Simulation summary

monoclinic Na2GeHfSe4 (P2/m), In at the Ge position (In_{Ge}), 1 in 4 by HSE12 (remark: doubtful) → total spin magnetic moment of the cell 0.000 Bohr magnetons, maximum local spin moment 0.000 Bohr magnetons
monoclinic FePt2Ni6 (C2/m), (100) surface plane, 7.7 Å film by LDA (remark: doubtful: it includes the strain energy of another functional's geometry) → surface energy per unit area 3.22 J/m^2
CaIrSn, (100) film, about 11 Å thick (on the ordered crystal's own axes) by GGA-PBEsol → a 4.382 Å, lattice parameter b 7.051 Å, mean nearest-neighbour (NN) spacing 2.713 Å, thickness d from the bottommost to the topmost atom 9.395 Å
rhombohedral MgB (R-3m), (11-20) surface plane, 6.2 Å film by GGA-PBEsol → surface energy per unit area 1.69 J/m^2
tetragonal Rb2NaIrCl6 (I4/m), neutral Cl vacancy defect (Vac_{Cl}) (6-fold site), 30-atom cell, from the pure elements by GGA-PBEsol → formation energy E_f 2.92 eV
trigonal Pt5S2Se3Te5 (P3m1), P at the Te position (P_{Te}) (site 4 of 5), 1 in 15 by r²SCAN+D3(BJ) → a 3.855 Å, lattice parameter c 25.23 Å, mean dopant–neighbour distance over the 3 closest atoms 2.392 Å, change in average atomic volume -0.991 %
monoclinic InGa6P2As5 (Cm), neutral Ga-on-P antisite (Ga_{P}) (next to 2 Ga and 2 In), 28-atom cell, from the pure elements by GGA-PBEsol → formation energy E_f 2.05 eV
tetragonal Ta7Nb (I4/mmm), (100) surface plane, 11.6 Å film by vdW-DF2 → density of states N(E) averaged over approximately E_F ± 0.2 eV 1.386 states/eV per atom
HfGaAlTl (F222) by SevenNet-0 (machine-learned potential) → volume per atom 19.6 Å^3/atom
hexagonal Sc10Ge3Te3 (P-62m), neutral Ge-on-Te antisite (Ge_{Te}), 32-atom cell, from the pure elements by rev-vdW-DF2 (remark: doubtful: it includes the strain energy of another functional's geometry) → formation energy E_f -0.12 eV
orthorhombic ZrNb2C3 (Immm), (010) surface plane, 9.0 Å film by HSE12s+SOC → density of states N(E) averaged over approximately E_F ± 0.2 eV 0.205 states/eV per atom
rhombohedral Ga6AlSb7 (R3), neutral Sb vacancy defect (Vac_{Sb}) (site 3 of 3), 28-atom cell by HSE06 → computed energy separation between the highest filled and lowest empty states 0.000 eV
TiS (P63/mmc), Se substituting for S, 6.25% Se by HSE06 → density of states N(E) averaged over approximately E_F ± 0.4 eV 0.369 states/eV per atom
monoclinic TaSe3 (P21/m), Sr at the Ta position (Sr_{Ta}) (site 1 of 2), 1 in 12 by rMS-RPBEl (remark: doubtful: it includes the strain energy of another functional's geometry) → energy of substitution 0.70 eV
tetragonal Rb2NaHoF6 (I4/m) by optPBE-vdW → maximum local spin moment 3.856 Bohr magnetons
hexagonal CrN2 (P63/mmc), Nb at the Cr position (Nb_{Cr}), 1 in 18 by revTPSS (remark: doubtful: it includes the strain energy of another functional's geometry) → energy of substitution 0.29 eV
trigonal YPt2Al3 (P-3m1) by r²SCAN+SOC (remark: doubtful) → density of states N(E) averaged over approximately E_F ± 0.4 eV 0.356 states/eV per atom
rhombohedral CaHgBr2 (R-3m), (11-20) surface plane, 6.2 Å film by MVS → conduction band minimum below the vacuum level 1.82 eV
tetragonal CoGe2 (I4/mcm), (101) surface plane, 5.6 Å film by GGA-PBEsol → surface energy per unit area 1.22 J/m^2
hexagonal Mg14InBi (P-6m2), Ca at the Mg position (Ca_{Mg}) (next to 1 Bi, 1 In and 10 Mg), 1 in 42 by GAM → density of states N(E) averaged over approximately E_F ± 0.4 eV 0.455 states/eV per atom
rhombohedral Ba2ZnAl (R3m), (11-20) surface plane, 8.9 Å film by GGA-PBEsol → computed bandgap energy 0.00 eV
hexagonal Ti4CrAlN2 (P-6m2), neutral Al vacancy defect (Vac_{Al}), 32-atom cell by r²SCAN → density of states N(E) averaged over approximately E_F ± 0.4 eV 0.552 states/eV per atom, spin polarisation in the vicinity of the Fermi level 12.08 %, total spin magnetic moment of the cell 15.16 Bohr magnetons, maximum local spin moment 3.152 Bohr magnetons
Nb4Ru5Zn (P4/mmm), (110) surface, 6.7 Å film by HSE06 → vacuum work function 4.64 eV
orthorhombic Ta3TiSi4 (Cmc21) by PBEsol+DMFT → long-time d-shell moment in the paramagnet (maximum over sites) 0.128 Bohr magnetons, largest instantaneous d-shell magnetic moment 1.624 Bohr magnetons, m*/m_band 1.040
hexagonal Nb2RhAl3 (P63/mmc) by GGA-PBEsol → density of states N(E) averaged over approximately E_F ± 0.4 eV 0.568 states/eV per atom, G_VRH 100.5 GPa, Hill-averaged Young's modulus 252.9 GPa, elastic constant C11 301.7 GPa, elastic constant C12 87.37 GPa, elastic constant C13 123.6 GPa
SrMoO4 (C2/c), Au substituting for Mo, 1 in 4 by r²SCAN → computed energy separation between the highest filled and lowest empty states 0.297 eV
hexagonal TaSnSe2 (P-6m2), (11-20) surface plane, 10.2 Å film by HSE06 (remark: doubtful) → density of states N(E) averaged over approximately E_F ± 0.2 eV 0.333 states/eV per atom
monoclinic SrGeSe3 (C2/m), neutral Ge-on-Sr antisite (Ge_{Sr}), 30-atom cell, from the pure elements by GGA-PBEsol → formation energy E_f 3.98 eV
monoclinic ZrSnSSe3 (Pm), 2D slab, 1 layer by rev-vdW-DF2 → effective mass of electrons 0.56 mₑ
orthorhombic Sr2Au4InSn3 (C222), Ga at the Au position (Ga_{Au}) (site 2 of 3), 1 in 12 by r²SCAN → a 6.562 Å, lattice parameter b 6.572 Å, lattice parameter c 11.55 Å, mean dopant–neighbour distance over the 4 closest atoms 2.782 Å, change in average atomic volume -0.090 %
hexagonal HfN (P63/mmc), (11-20) surface plane, 7.9 Å film by HSE06 → computed bandgap energy 0.00 eV; vs experiment: bulk HfN (Fm-3m): band gap 0 eV (a metal, no gap)
monoclinic BaSrGe3 (C2/c), Bi at the Ge position (Bi_{Ge}) (site 2 of 3), 1 in 18 by GAM → density of states N(E) averaged over approximately E_F ± 0.4 eV 0.481 states/eV per atom